Computed values

* MoO2Br2 on H-precovered Mo(110) (5.3 H/nm²), slab area 1.12 × 10⁻¹⁴ cm² per cell: rev-vdW-DF2 (remark: it may split as it lands) shortest adsorbate-surface Mo-Mo bond length 2.44 Å, minimum adsorbate–surface Br–Mo distance 2.75 Å, minimum adsorbate–surface O–Mo distance 2.05 Å, r_max(Mo–Br), adsorbate-internal bonds 2.79 Å, r_max(Mo–O), adsorbate-internal bonds 2.14 Å